crystal & symmetry & system & experiment & functional & calculated band gap [eV] \\
\hline
triclinic Al₂CdSeTe₃ & No. 1 & - & - & r²SCAN & 2.16 \\
trigonal Al₃ScN₄ & No. 156 & (0001) plane strained biaxially by +0.5% & - & LDA & 3.00 \\
ceria (CeO₂) & - & (001) plane strained biaxially by -0.8% & unstrained CeO2 (cubic, Fm-3m): band gap = 3.2 eV & HSEsol & 3.61 \\
monoclinic CaMgCd₂Se₄ & No. 10 & - & - & HSE06 & 1.24 \\